Computed values

At the HSE06 on r²SCAN+rVV10 geometries level, a free-standing (101) film of 7 cation layers cut from non-polar orthorhombic (Pbcn) HfO2 (indexed on a 4.9 × 5.7 × 5.2 Å cell, bare) (remark: not checked against measurements; the k-mesh can miss a band edge) shows a depth of the valence band maximum below the higher of the two surface vacuum levels of 7.41 eV, an ionization energy of the surface with the lower vacuum level of 7.08 eV, an E_EA on the high-vacuum-level side of the film of 2.15 eV, an electron affinity χ at the face with the lower vacuum level of 1.83 eV and a calculated energy gap (counting any surface states) of 5.3 eV.
According to r²SCAN+rVV10, a free-standing (111) film of 4 cation layers cut from polar orthorhombic (Pca21) ZrO2 (polar axis c, 1×2 cell, with 1 × (O²⁻ added on the positive face and O²⁻ taken off on the negative face) per 92 Å² cell) (remark: the same calculation in HSE06 missed its lab check; the k-mesh can miss a band edge) has a bulk-referenced IP on the positive side of the polarization of 7.37 eV and an IE from the bulk valence band edge (P⁻ face) of 7.14 eV.
According to one-shot HSE06 on r²SCAN+rVV10 orbitals and geometries, a free-standing (111) film of 5 cation layers cut from polar orthorhombic (Pca21) Hf0.5Zr0.5O2 (polar axis c, Hf and Zr in alternate planes, 1×2 cell, with 3 × (F⁻ added on the positive face and O replaced by F on the negative face) per 91 Å² cell) (remark: not checked against measurements; the k-mesh can miss a band edge) has an ionization energy at the positive polar face of 7.76 eV, an E_vac − E_VBM at the negative polar surface of 7.16 eV, an EA of the positively polarized surface of 2.54 eV, a P− surface electron affinity of 1.95 eV and a calculated energy gap (counting any surface states) of 5.2 eV.